Q: What does r²SCAN+rVV10 give for Ba3ScRhAsO4 in P4/nmm?
A: The net moment is 0.00 μB/atom.

Q: What does r²SCAN+rVV10 give for Hf2O3Te in Pcca?
A: The net moment is 0.00 μB/atom.

Task: estimate the hybrid DFT (HSE06) result for SrAlGeN3 in Cc.
Answer: net moment 0.00 μB/atom

Q: What does r²SCAN+rVV10 give for Cs2Mn4Se5 in I4/m?
A: The net moment is 0.00 μB/atom.

Task: estimate the DFT (r2SCAN) result for Ni2Pd4Pt3 in I4mm.
Answer: net moment 0.50 μB/atom

Task: estimate the DFT (r2SCAN) result for YWN3 in Ia-3.
Answer: net moment 0.00 μB/atom

Task: estimate the r²SCAN+rVV10 result for Na3TlLa3YSe8 in R-3m.
Answer: net moment 0.00 μB/atom

Q: What does DFT (r2SCAN) give for BaMg3Ga2Ge2O10Cl2 in C2?
A: The net moment is 0.00 μB/atom.

Q: What does DFT (r2SCAN) give for Sr7Ca2O9 in P2/m?
A: The net moment is 0.00 μB/atom.

Task: estimate the DFT (r2SCAN) result for In2Ti6N7 in R-3m.
Answer: net moment 0.00 μB/atom

Task: estimate the r²SCAN+rVV10 result for CoGa2 in P4/mmm.
Answer: net moment 0.00 μB/atom

Task: estimate the DFT (r2SCAN) result for Sc2Te2Se in R-3m.
Answer: net moment 0.00 μB/atom

Q: What does PBE0 give for orthorhombic CaHfO3 in Pnma?
A: The net moment is 0.00 μB/atom.

Q: What does DFT (r2SCAN) give for MgZn3O4 in P63mc?
A: The net moment is 0.00 μB/atom.

Q: What does DFT (r2SCAN) give for Ta2CSb2 in P-3m1?
A: The net moment is 0.00 μB/atom.

Task: estimate the DFT (r2SCAN) result for CsBa4Nb13O22 in I4mm.
Answer: net moment 0.00 μB/atom